Simulation summary

Calculations on a free-standing (001) film of 2 cation layers cut from polar orthorhombic (Pca21) HfO2 (polar axis c, with 2 H2O taken up on each face per 26 Å² cell, faces named by its polarization as cut) with LDA on r2SCAN+rVV10 geometries (remark: not checked against measurements) yield a ΔE_bulk of the parent phase relative to the m-phase (P21/c) of 48.6 meV per cation. Calculations on an isolated slab with 8 metal-atom layers built from bulk P42/nmc ZrO2 in the (100) orientation (uncapped and unpassivated, modeled in a 1×2 cell, hkl referred to a 3.6 × 3.6 × 5.2 Å unit cell) with one-shot HSE06 on r2SCAN+rVV10 orbitals and geometries (remark: not checked against measurements) yield a ΔE_bulk of the parent phase relative to the m-phase (P21/c) of 96.6 meV per cation.